- Ag2SnSeTe2 (space group Cm, #8), Cd on the Ag site (CdAg), 1 in 12: DFT (PBEsol) unit cell dimension a 7.604 Å, b 13.32 Å, unit-cell parameter c 7.300 Å, average of the 4 shortest interatomic distances from the doping site 2.784 Å, per-atom volume change ΔV/V0 0.933 %